Calculated properties

When Cl at the Σ11 (113)[1-10] symmetric tilt grain boundary in fcc Ir (substituting on the most compressed Ir site, one solute atom per 0.86 nm²) is calculated with DFT (r2SCAN) (remark: this method missed its lab check), the segregation energy from a substitutional site in bulk Ir (negative if bound) is -0.08 eV.